r²SCAN gives orthorhombic Rb2Pd3S4 (Fmmm) (at T = 300 K) a lattice thermal conductivity κ_L of 2.2 W/m·K, a monoisotopic lattice thermal conductivity of 2.3 W/m·K, a κ_L at 100 nm grain size of 1.9 W/m·K, a lattice contribution to the thermal diffusivity of 1.4 mm²/s, a constant-volume volumetric heat capacity ρc_v of 1.54 MJ/(m³ K) and a specific-heat-weighted anharmonic phonon linewidth in percent of frequency of 1.7.

r2SCAN + SOC gives conduction electrons in rhombohedral La6UO12 (R-3) (remark: The electrons are so heavy that they may hop rather than move in bands, which the calculation assumes) a S (900 K, doping 1e+18 cm⁻³) of -752 μV/K, a S (900 K, doping 1e+19 cm⁻³) of -553 μV/K, a S (900 K, doping 1e+20 cm⁻³) of -354 μV/K and a S (900 K, doping 1e+21 cm⁻³) of -142 μV/K.

r2SCAN+rVV10 predicts that AsO2 (Pnma) (at 300 K) has a frequency at 50% cumulative lattice thermal conductivity of 56 cm^-1 and a frequency at 90% cumulative lattice thermal conductivity of 270 cm^-1.

r2SCAN + SOC predicts that conduction electrons in tetragonal Al2GeO (I-42d) (remark: The undoped crystal's own electrons and holes change the coefficient by 10 μV/K or more up to 10²⁰ per cm³ at 300 K, up to 10²⁰ at 600 K and up to 10²⁰ at 900 K, and the second set's often at heavier doping and lower temperature too. Those values, of which some even have their sign reversed, hang on the overlap, and on giving electrons and holes the same relaxation time. r2SCAN can close a real gap. HSE06 gives these bands no gap) has a S (600 K, doping 1e+18 cm⁻³) of 16 μV/K, a S (600 K, doping 1e+19 cm⁻³) of 15 μV/K, a S (600 K, doping 1e+20 cm⁻³) of 7 μV/K and a S (600 K, doping 1e+21 cm⁻³) of -32 μV/K.

HSE06 + SOC gives conduction electrons in trigonal ordered Cd0.25Zn0.75O (P3m1) a S (300 K, doping 1e+18 cm⁻³) of -310 μV/K, a S (300 K, doping 1e+19 cm⁻³) of -134 μV/K and a S (300 K, doping 1e+20 cm⁻³) of -36 μV/K.

r²SCAN predicts that triclinic CuMg2TeO6 (P1) (remark: without LO-TO splitting) has a highest optical phonon frequency at Γ of 714 cm^-1.

r2SCAN+rVV10 gives orthorhombic Ba2MnTeSe2 (Pnma) (at T = 300 K) a 100 × F_cubic/F_harmonic at classical thermal displacements of 22, a percentage contribution of four-phonon processes to the scattering of heat-carrying phonons of 7 and a percentage contribution of tunneling to thermal conductivity of 8.

r2SCAN + SOC predicts that holes in orthorhombic SrYGa3O7 (Cmm2) has a S (600 K, doping 1e+18 cm⁻³) of 791 μV/K, a S (600 K, doping 1e+19 cm⁻³) of 593 μV/K, a S (600 K, doping 1e+20 cm⁻³) of 395 μV/K and a S (600 K, doping 1e+21 cm⁻³) of 198 μV/K.